{"compound": "(100) SrPd₂As₂ surface", "space_group": "P4/nmm, No. 129", "system": "6.7 Å thick", "method": "WC", "work function φ [eV]": 3.85}
{"compound": "(0001) beta-germanium nitride surface", "space_group": "P6₃/m, No. 176", "system": "7.7 Å thick", "method": "PBE", "calculated band-gap energy [eV]": 0.87}
{"compound": "Ga₄Al₂N₅P", "space_group": "P3m1, No. 156", "system": "neutral vacant Ga site (site 2 of 4), supercell size: 36 atoms, reference: pure elements", "method": "LDA", "remark": "doubtful: it includes the strain energy of another functional's geometry", "formation energy [eV]": 4.52}
{"compound": "Cd3Zn2O5", "space_group": "R-3m", "method": "PBEsol", "a-axis length [Å]": 3.183, "unit cell dimension c [Å]": 39.54}
{"compound": "AlAs (aluminum arsenide)", "system": "film with its surfaces parallel to the (001) planes, approximately 8 Å thick", "method": "PBE", "electronic DOS in a window of about ±0.2 eV centered on the Fermi energy [states/eV per atom]": 0.551}
{"compound": "Ca2Zr2SO5", "space_group": "Pmn21", "method": "HSE06@PBE", "calculated band-gap energy [eV]": 4.22}
{"compound": "InGa3As4", "space_group": "P-43m", "system": "neutral Ga vacancy, 32-atom cell", "method": "LDA", "remark": "doubtful: the moment doesn't fit the electron count, so bands are partly filled on this k-mesh", "total magnetization of the cell [Bohr magnetons]": 1.457, "highest spin magnetic moment among all atomic sites [Bohr magnetons]": 0.182}
{"compound": "(100) Ti₂Mo₂CN surface", "space_group": "I4̄m2, No. 119", "system": "8.5 Å thick", "method": "PET-OMAD-S (machine-learned potential)", "surface formation energy [J/m²]": 2.08}
{"compound": "TiSnS₃Te", "space_group": "P3m1, No. 156", "system": "P-on-S substitution (site 3 of 3), ε_biaxial = -0.5%, strain plane (0001) in the ordered-cell basis, P doping level 8.33%", "method": "rev-vdW-DF2", "electronic DOS in a window of about ±0.4 eV centered on the Fermi energy [states/eV per atom]": 0.303}
{"compound": "CdGeBrCl₅", "system": "two-dimensional crystal", "method": "HSEsol", "remark": "doubtful", "valence band maximum below the vacuum level [eV]": 8.36}
{"compound": "C₅Si₇", "space_group": "P3m1, No. 156", "system": "H-on-C substitution (site 5 of 5), 5% H doping", "method": "LDA", "remark": "doubtful: the cells may differ in a second way, such as a distortion that only some of them made, so their differences needn't come from the stated change", "electronic DOS in a window of about ±0.4 eV centered on the Fermi energy [states/eV per atom]": 0.160}
{"compound": "InGa₂Al₂P₅", "space_group": "Cm, No. 8", "method": "MACE-MPA-0 (machine-learned potential)", "polycrystalline transverse sound velocity [km s⁻¹]": 3.401, "Debye temperature derived from elastic moduli [K]": 403.9}
{"compound": "WMoSTe₂Se", "space_group": "Pmn2₁, No. 31", "method": "PBE+D3(BJ)", "enthalpy of formation [eV atom⁻¹]": -0.46}
{"compound": "HfMoN₂", "space_group": "P6̄m2, No. 187", "method": "PBEsol", "a-axis length [Å]": 2.975, "unit cell dimension c [Å]": 5.498, "volumetric mass density [g/cm3]": 11.92, "⟨d_NN⟩ [Å]": 2.179, "shortest interatomic contact [Å]": 2.158}
{"compound": "(112̄0) NaSnS₂ surface", "space_group": "R3̄m, No. 166", "system": "7.7 Å thick", "method": "PBEsol", "valence band maximum below the vacuum level [eV]": 4.88}
{"compound": "Ce4IrRuFe2Si4", "space_group": "I-42m", "method": "PBEsol", "magnetization M [μB/atom]": 0.16}
{"compound": "(100) rutile vanadium dioxide surface", "system": "4.6 Å thick", "method": "PBE", "surface formation energy [J/m²]": 0.59}
{"compound": "Co (cobalt)", "space_group": "Fm3̄m, No. 225", "system": "(111) face, 10.2 Å thick", "experiment": "Co (Fm-3m): mean surface energy 1.95 J/m² (solid at melting point)", "method": "MEAM (force field)", "surface formation energy [J/m²]": 1.92}
{"compound": "Zr₂W₃Ti₃Si₈", "space_group": "Pmm2, No. 25", "method": "PBE", "electronic DOS in a window of about ±0.4 eV centered on the Fermi energy [states/eV per atom]": 0.564}
{"compound": "Al2NP", "space_group": "P3m1", "system": "(11-20) surface, 6.9 Å film", "method": "PBE", "surface formation energy [J/m²]": 0.39}
{"compound": "CoPtNi", "space_group": "P3m1", "system": "neutral Co-on-Pt antisite, 27-atom cell", "method": "PBEsol", "electronic DOS in a window of about ±0.4 eV centered on the Fermi energy [states/eV per atom]": 1.208, "spin polarisation in the vicinity of the Fermi level [%]": -63.80, "total magnetization of the cell [Bohr magnetons]": 25.99, "highest spin magnetic moment among all atomic sites [Bohr magnetons]": 1.822}
{"compound": "ZrO₂ (zirconia)", "space_group": "C2/m, No. 12", "system": "(100) face, 19.0 Å thick", "experiment": "ZrO2 (monoclinic, P21/c): mean surface energy 2.9 J/m² (surface enthalpy, hydrated surface, averaged over facets, calorimetry on nanoparticles)", "method": "LDA", "remark": "doubtful: it includes the strain energy of another functional's geometry", "surface formation energy [J/m²]": 1.08}
{"compound": "demicheleite-(Br) (bismuth sulfobromide)", "system": "Hf-on-Bi substitution, substitution level 1/8", "method": "PBE+D3(BJ)", "energy of substitution [eV]": -1.62}
{"compound": "PdNi₃Si₄", "space_group": "Pm, No. 6", "method": "PBEsol", "remark": "doubtful: it includes the strain energy of another functional's geometry", "enthalpy of formation [eV atom⁻¹]": -0.56}
{"compound": "NbMoS2Se2", "space_group": "P3m1", "system": "W substituting for Mo, 1 in 4", "method": "RPBE", "remark": "doubtful", "electronic DOS in a window of about ±0.4 eV centered on the Fermi energy [states/eV per atom]": 0.381}
{"compound": "K₃SO₂", "space_group": "P3, No. 143", "method": "SevenNet-l3i5 (machine-learned potential)", "mean atomic volume [Å³/atom]": 23.3}
{"compound": "Hg2ZnSSe2", "space_group": "Cm", "system": "(010) surface, 4.2 Å film", "method": "SevenNet-l3i5 (machine-learned potential)", "surface formation energy [J/m²]": 0.13}
{"compound": "(001) face-centered cubic palladium surface", "system": "5.8 Å thick", "method": "PBEsol", "⟨d_NN⟩ [Å]": 2.714, "slab thickness between the outermost nuclei [Å]": 3.804, "shortest interatomic contact [Å]": 2.714}
{"compound": "Fe (iron)", "system": "film with its surfaces parallel to the (111) planes, thickness ≈ 8 Å, Mn substituted for the outermost Fe", "method": "PBE", "remark": "doubtful", "electronic DOS in a window of about ±0.2 eV centered on the Fermi energy [states/eV per atom]": 1.201}
{"compound": "Au₃AgIn", "space_group": "P3m1, No. 156", "method": "PBE", "mean atomic volume [Å³/atom]": 21.1}
{"compound": "HfTiO4", "space_group": "I41/a", "method": "PBEsol", "mean atomic volume [Å³/atom]": 10.4}
{"compound": "(0001) hcp silver surface", "space_group": "P6₃/mmc, No. 194", "system": "9.5 Å thick", "experiment": "Ag (Fm-3m): mean surface energy 1.14 J/m²", "method": "EAM (force field)", "surface formation energy [J/m²]": 0.62}